Computed values

Q: What does PBEsol at r2SCAN's lattice give for the H-O pair (Hᵢ–Oᵢ) in baddeleyite-type HfO₂ (charge -1, C1 symmetry, local vibrational mode: the 3rd highest of 3, a bend or wag of H across its bond to O) (remark: may lie within the host's longitudinal optical band)?
A: The harmonic wavenumber is 840 cm-1.

Q: What does rev-vdW-DF2 give for the band of the bend of GeH bonded to three Ge (16 modes per cell) on dimerized Ge(100) slab (2×1 reconstruction, one terminal H per dimer atom) (1.3 nm² surface cell)?
A: The harmonic wavenumber (intensity-weighted mean) is 520 cm-1.

Task: estimate the r2SCAN+rVV10 result for the band of the bend of CH bonded to two C and Hf (the 5th highest in wavenumber of 5 such; 3 modes per cell) at the reacting site before the step O-Hf(C5H5)(NMe2)2* → O-HfH(C5H5)(NMe2)* + MeN=CH2 (earlier: HfCp(NMe2)3 binds at O-H and loses NMe2 as HNMe2) on low-cristobalite SiO₂(101) (single-silanol coverage: 4.9 nm⁻²) (1.6 nm² surface cell) (remark: such values missed their lab check in r2SCAN+rVV10).
Answer: harmonic wavenumber (intensity-weighted mean) 817 cm-1 and harmonic wavenumber with D in place of H 633 cm-1

Task: estimate the r2SCAN+rVV10 result for a gain peak (mostly the Si-H stretch of SiH bonded to three Si; the higher in wavenumber of 2 such) in the infrared difference spectrum (after less before, reacting groups only, field normal to the surface, 20 cm-1 line width) of the step Si-H* + Hf(NEtMe)4 → Si-Hf(NEtMe)3* + HNEtMe on Si(111) slab with a single H atom adsorbed on every top-layer atom (1.2 nm² surface cell) (remark: the product may have lower forms).
Answer: harmonic wavenumber 2189 cm-1

Q: What does ωB97X-D3(BJ) give for gaseous HfCl2I⁺ (singlet, cation of: dichloroiodohafnium)?
A: The harmonic wavenumber (mode 1 of 6 in ascending order) is 63 cm-1, the harmonic wavenumber (mode 2 of 6 in ascending order) is 82 cm-1, the harmonic wavenumber (mode 3 of 6 in ascending order) is 104 cm-1, the harmonic wavenumber (mode 4 of 6 in ascending order) is 255 cm-1, the harmonic wavenumber (mode 5 of 6 in ascending order) is 443 cm-1 and the harmonic wavenumber (mode 6 of 6 in ascending order) is 448 cm-1.

Q: What does r2SCAN+rVV10 give for the band of the wag of NH2 bonded to Ga (mixed with the torsion of NH3 bonded to Ga; torsion of NH2 bonded to Ga; the 3rd highest in wavenumber of 3 such; 2 modes per cell) on GaN(0001), with NH2 on three in four of the top Ga atoms and NH3 on the rest (1.0 nm² cell) (remark: the slab has an unscreened polarization field)?
A: The harmonic wavenumber (intensity-weighted mean) is 593 cm-1 and the harmonic wavenumber with D in place of H is 429 cm-1.

Task: estimate the HSE06 at r2SCAN's lattice result for the B-vacancy pair (B_Si–v_Si) in zinc blende Si₀.₅Ge₀.₅ (an ordered alloy, charge -1, Cs symmetry, local vibrational mode: the 2nd highest of 3) (remark: another spin is lower in r2SCAN).
Answer: harmonic wavenumber (64-site cell, one k-point) 565 cm-1

Q: What does r2SCAN give for the B-C pair (B_Si–C_Si) in beta-N₄Si₃ (charge +1, Cs symmetry, local vibrational mode: the 3rd highest of 4 found about its light atoms, in a phonon gap) (remark: its lab check passed, but had no case like this; further local modes may be missing)?
A: The harmonic wavenumber is 818 cm-1 and the harmonic wavenumber (¹⁰B in place of ¹¹B at the defect's B) is 824 cm-1.

Task: estimate the RPBE result for P on S's site next to interstitial H in 2H-MoS2 (space group P63/mmc) (2H polytype, at the measured lattice, charge 0, C3v symmetry, local vibrational mode: the highest of 2, mainly a stretch of P-H).
Answer: harmonic wavenumber 2419 cm-1

Q: What does r2SCAN give for the Al-B pair (Al_Si–B_Si) in 4H-CSi (4H polytype, charge 0, Cs symmetry, local vibrational mode: the highest of 3, mostly of atoms other than the defect's B, in a phonon gap) (remark: its lab check passed, but had no case like this; the structure may be metastable in r2SCAN)?
A: The harmonic wavenumber is 711 cm-1, the harmonic wavenumber (¹⁰B in place of ¹¹B at the defect's B) is 714 cm-1 and the harmonic wavenumber (¹³C in place of ¹²C at a C 1.66 Å from the defect's B) is 703 cm-1.

Task: estimate the HSE06 at r2SCAN's lattice result for the C-Ga pair (C_O–Ga_Al) in alpha-Al₂O₃ (space group R-3c, rhombohedral) (charge -2, C1 symmetry, local vibrational mode: the 2nd highest of 2) (remark: its lab check passed, but had no case like this; the structure may be metastable in r2SCAN; may lie within the host's longitudinal optical band).
Answer: harmonic wavenumber 909 cm-1

Q: What does r2SCAN+rVV10 give for the band of the wag of CH2 bonded to C and N (2 modes per cell) at the reacting site after the step N-H* + Hf(NEtMe)4 → N-Hf(NEtMe)3* + HNEtMe on NH₂/H-terminated AlN(10-10) (one NH₂ on each surface Al, one H on each surface N) (0.9 nm² surface cell) (remark: noisy force constants; the product may have lower forms)?
A: The harmonic wavenumber (intensity-weighted mean) is 1359 cm-1.

Q: What does RPBE at r2SCAN's lattice give for the F-H pair (F_O–Hᵢ) in monoclinic O₂Zr (space group P2₁/c, monoclinic) (charge 0, at a 3-fold site of O, C1 symmetry, local vibrational mode: the highest of 3)?
A: The harmonic wavenumber (72-site cell, one k-point) is 1358 cm-1.

Task: estimate the RPBE at r2SCAN's lattice result for the F-H pair (F_O–Hᵢ) in beta-Ga₂O₃ (space group C2/m, monoclinic) (charge 0, at a 3-fold site of O, C1 symmetry, local vibrational mode: the highest of 3, mainly a stretch of Ga-H) (remark: rough, as the stretch pulls hard on its neighbours).
Answer: harmonic wavenumber 1779 cm-1

Task: estimate the PBEsol at r2SCAN's lattice result for the O-vacancy pair (O_F–v_F) in CaF₂ (space group Fm-3m, cubic) (charge 0, C2v symmetry, local vibrational mode: the 3rd highest of 3) (remark: may lie within the host's longitudinal optical band).
Answer: harmonic wavenumber 433 cm-1